Calculated properties

compound; case; theory; remark; result
clean rutile SnO₂(110); ordered monolayer of the carboxylic acid C13H10O2 (R-COOH → RCOO* + H*, R = biphenyl-4-yl, H* on a surface anion); r2SCAN+rVV10 on rev-vdW-DF2 geometries; "not checked against measurements; sensitive to the slab's thickness; a small difference, which magnifies errors"; differential reaction energy per molecule from 2.33 to 3.11 molecules/nm² (negative = favorable) -2.7 eV
clean nickel (111) surface; ordered monolayer of the amine C6H7N (R-NH2 → RNH2*, R = phenyl); rev-vdW-DF2; "not checked against measurements; a small difference, which magnifies errors"; "differential reaction energy per molecule from 3.21 to 3.85 molecules/nm² (negative = favorable) -0.8 eV; differential reaction energy per molecule from 3.85 to 4.81 molecules/nm² (negative = favorable) 0.1 eV"